When Cs3Rb2CuSb2 (R-3m) is calculated with HSE06, the bulk modulus is 13 GPa.
We ran LDA on a (100) slab of AlZrTaO6 (P4_2nm) (7.0 Å film) and found that its calculated band gap is 2.9 eV.